DFT results

transition-state theory on HSE06-D3(BJ)//r²SCAN+rVV10 with a ωB97M-V cluster correction run on Si(110), with one H on each top Si atom, etch step Cl2(g) → Cl (on the site's neighbour Si) + Cl (on the site's own Si), with the surface's Si-Si parted (the first reaction of Cl2 near the Si-Si back bond of (*Si)(*SiH)2SiH), 1.25 nm² cell (remark: r2SCAN+rVV10 missed its lab check on barriers; another bond may react more easily) finished: log10(r/s⁻¹) for barrier crossing per vacant site from the gas at 1 Torr and 25 °C = -15.5, log10(r/s⁻¹) for barrier crossing per vacant site from the gas at 1 Torr and 250 °C = -7.6, log10(r/s⁻¹) for barrier crossing per vacant site from the gas at 1 Torr and 600 °C = -3.3, decadic logarithm of the barrier-crossing rate constant in s⁻¹ from the adsorbed state at 25 °C = -7.8